First-principles data

[r2SCAN+rVV10] platinum palladium silicide (PtPdSi) (space group #62), Au at the Pd position (Au_Pd), substitution level 1/8 (remark: doubtful: it includes the strain energy of another functional's geometry): substitution energy E_sub = 1.28 eV
[AM05] In2BAs3 (space group #156), Fe at the In position (Fe_In) (site 4 of 4), substitution level 1/16 (remark: doubtful: it includes the strain energy of another functional's geometry): substitution energy E_sub = 1.10 eV
[r²SCAN] Ba-Hg compound Ba2Hg (space group #139), In at the Hg position (In_Hg), substitution level 1/9: substitution energy E_sub = 0.03 eV
[GGA-PBEsol] bismuth oxyselenide (space group #139), Zn at the Bi position (Zn_Bi), substitution level 1/10: substitution energy E_sub = 1.16 eV
[AM05] Ti-Al compound Ti4Al3 (space group #65), Zn at the Al position (Zn_Al), substitution level 1/12 (remark: doubtful: it includes the strain energy of another functional's geometry): substitution energy E_sub = 0.24 eV
[HSE] GeBi4Te7 (space group P-3m1), Rh substituting for Bi (site 2 of 2), 1 in 16 (remark: doubtful: it includes the strain energy of another functional's geometry): substitution energy E_sub = -0.04 eV
[GGA-PBEsol] yttrium manganese chromium silicide (YMnCrSi2) (space group #119), Fe at the Mn position (Fe_Mn), substitution level 1/5 (remark: doubtful): substitution energy E_sub = -0.47 eV
[r²SCAN] geikielite (magnesium titanate), Y at the Ti position (Y_Ti), substitution level 1/8: substitution energy E_sub = 2.96 eV
[GGA-PBEsol] Ru-Co-Ag-Al compound Ru3CoAgAl5 (space group #8), Pd at the Ru position (Pd_Ru) (next to 1 Ag, 7 Al, 2 Co and 4 Ru), substitution level 1/9: substitution energy E_sub = -0.11 eV
[MACE-MPA-0 (machine-learned potential)] zirconium tantalum platinum selenide (ZrTa2Pt2Se10) (space group #156), Bi at the Pt position (Bi_Pt) (site 2 of 2), substitution level 1/6 (remark: doubtful: it includes the strain energy of another functional's geometry): substitution energy E_sub = 0.89 eV
[GGA-PBEsol] C11b molybdenum digermanide, Hf at the Mo position (Hf_Mo), substitution level 1/16: substitution energy E_sub = -0.13 eV
[r²SCAN] β-zinc molybdate, Pd at the Zn position (Pd_Zn), substitution level 1/4: substitution energy E_sub = 3.10 eV
[HSE] barium nitride hydride (space group #160), O at the N position (O_N), substitution level 1/7 (remark: doubtful: it includes the strain energy of another functional's geometry): substitution energy E_sub = -3.31 eV
[GGA-PBEsol] L12 Pt3Ag (space group Pm-3m), Zn substituting for Pt, 1 in 24: substitution energy E_sub = -0.75 eV
[GGA-PBEsol] ordered Si3.5Ge2.5C (space group #5), Sn at the Si position (Sn_Si) (site 4 of 4), substitution level 1/21: substitution energy E_sub = 0.62 eV
[r²SCAN] 3R beta-CuCNS (space group #160), Ru at the Cu position (Ru_Cu), substitution level 1/8: substitution energy E_sub = 2.25 eV
[HSE] scandium dioxide (space group #12), Zr at the Sc position (Zr_Sc), substitution level 1/8 (remark: doubtful: it includes the strain energy of another functional's geometry): substitution energy E_sub = 1.67 eV
[LDA] V3AsN (space group #63), P at the N position (P_N), substitution level 1/6 (remark: doubtful: it includes the strain energy of another functional's geometry): substitution energy E_sub = 3.53 eV
[r²SCAN] Ge6S3SeTe2 (space group #1), Sb at the Te position (Sb_Te) (site 1 of 2), substitution level 1/4 (remark: doubtful: it includes the strain energy of another functional's geometry): substitution energy E_sub = 0.70 eV
[HSE] Rb2AcLaS4 (space group P2/m), Sb substituting for S (next to 2 Ac, 1 La and 3 Rb), 1 in 16 (remark: doubtful: it includes the strain energy of another functional's geometry): substitution energy E_sub = 3.84 eV
[WC] Sr2AlNbO6 (space group Fm-3m), Pt substituting for Nb, 1 in 4 (remark: doubtful: it includes the strain energy of another functional's geometry): substitution energy E_sub = 9.32 eV
[r2SCAN+rVV10] V7Ni6 (space group R-3m), Hf substituting for V (6-fold site), 1 in 28: substitution energy E_sub = 0.79 eV
[GGA-PBEsol] Pd-Au-Al compound Pd2Au2Al (space group #139), Sn at the Al position (Sn_Al), substitution level 1/5: substitution energy E_sub = 1.39 eV
[GGA-PBEsol] lithium vanadium selenide (LiVSe2) (space group #160), Fe at the vanadium position (Fe_V), substitution level 1/7 (remark: doubtful: the cells may be in different spin or electronic states, so their differences needn't come from the stated change): substitution energy E_sub = 2.46 eV